Crystal; System; Method; Remark; Result
inward transport of atomic nitrogen at the Al3Ti (110) facet terminated by aluminum; 1.4 N atoms per nm², from the lowest-energy adsorption site to the lowest-energy subsurface site at depth ≤ 2.15 Å; rev-vdW-DF2; not checked against measurements; "effective barrier for the overall process, ZPE not included 0.93 eV; ZPE-corrected barrier minus uncorrected barrier -0.03 eV; attempt frequency at 300 °C 8.7e+12 s⁻¹"
α-cristobalite SiO2(101) surface with 4.9 single silanol groups/nm²; "reaction O-Ta(OEt)4* + H2O → O-Ta(OH)(OEt)3* + EtOH (co-reactant's ligand exchange; following O-H* + Ta(OEt)5 → O-Ta(OEt)4* + EtOH; the grafted Ta is bonded to one O and one OH of the surface), 1.63 nm² supercell"; rev-vdW-DF2//r²SCAN+rVV10; "r2SCAN+rVV10 missed its lab check on barriers; the path ends above the lowest product, and the step's own rise may be far lower"; overall ΔE‡ including the desorption step (greatest rise from any state to any that follows it) 1.44 eV
(0001) LaF3; "ligand transfer F* + Al(CH3)3 → CH3* + AlF(CH3)2, which hands CH3 to a top La atom (originally bonded to 9 F; already with 1 CH3 in place of as many F), 1.33 nm² surface cell"; HSE06-D3(BJ)//r²SCAN+rVV10; "r2SCAN+rVV10 missed its lab check on barriers; a higher saddle may lie on the way; a lower path may exist; the ligand ends on another atom"; E_a,overall (largest rise from any state to a later one, incl. desorption) 2.38 eV
diffusion of subsurface O toward the Si/Ti-terminated TiSi(210) surface; axes b < c < a, the most weakly bound atom of an adsorbed layer of 10.3 O atoms/nm² (10 per cell), with the others left on the surface, from its most stable site 2.15 to 4.3 Å deep to that up to 2.15 Å deep; r²SCAN+rVV10 on rescaled rev-vdW-DF2 geometries; not checked against measurements; effective barrier for the overall process, ZPE not included 0.57 eV